DFT results

Crystal, Space group, Case, Functional, Remark, Result
Ta4N3 (tantalum nitride), I4/mmm, "lithium in an interstitial position (Li(i)), vacancy-ordered rock-salt structure", r2SCAN, -, Bader charge on Li 0.71 e; magnetic moment on the Li atom 0 Bohr magnetons; trace of the relaxation volume tensor 6.9 Å³; minimum Li-Ta distance 2.22 angstrom
monoclinic ZrO2, P21/c, "Mg on Zr's site, net spin 0 μB at charge 0 and 1 μB at charge -1", HISS, a lower electronic state was found; one charge is never the lowest (negative U); such values missed their lab check, structural relaxation energy of the q = 0 state from the atomic positions of the q = -1 state 3.66 eV
wurtzite ZnO with Ge on 2.08% of the cation sites and compensating vacancies on 2.08% of the cation sites, -, "stress-free, one quasi-random Zn46GeO48 cell", HSE06, not checked against measurements, lattice parameter a 3.253 angstrom; c-axis lattice parameter 5.218 angstrom
zinc-blende ZnS, -, hydrogen in an interstitial position (H(i)), DD-RSH-CAM, this method missed its lab check, most positive thermodynamically stable charge state 1 e; minimum stable charge q_min -1 e
wurtzite GaN, P63mc, "Fe on Ga's site next to O on N's site, charge +1, spin 5/2, about Cs symmetry, nucleus: Ga with 4 N at 1.94 to 1.96 Å, 3.17 Å from the atom with the most spin, mean of 2 alike", r²SCAN on HSE06 geometries, the isotropic part lacks core polarization; in a test radical the isotropic part was over 25% off the all-electron value, gallium-69 contact hyperfine constant 5.81 MHz; ⁶⁹Ga anisotropic hyperfine parameter b (A∥ = a + 2b) 1.15 MHz
Ru solute at the fcc Ir Σ7 (321)[-111] STGB, -, 1.21 solute atoms per nm², PBEsol, the same calculation in r2SCAN missed its lab check; the solute's site lies off the boundary plane, ΔE_seg of the lowest-energy segregation site vs. the most stable bulk Ir site (negative = favourable) -0.03 eV
clean Mo(110) surface, -, "band of the antisymmetric N-H stretch of NH2 bonded to two Mo (one mode per cell) at the reacting site before the step NH2* → NH* + H* (earlier: NH2 is adsorbed alone), 1.1 nm² cell", rev-vdW-DF2, such values missed their lab check in r2SCAN+rVV10, harmonic vibrational frequency 3386 cm^-1
4H-SiC, P63mc, "pair made of a nitrogen-for-carbon substitution and nitrogen in an interstitial position (N(C)–N(i)), on the quasi-cubic site of C, net spin 1 μB at charge +1 and 0 μB at charge 0, in a metastable form at charge 0", HISS, "it has rearranged away from the named sites; the carrier changes its orbital on the way; from an extrapolated curve; such barriers missed their lab check, and real ones can be far lower", "hole capture barrier E_b (classical, CCD, initial charge state q = 0) 0.01 eV"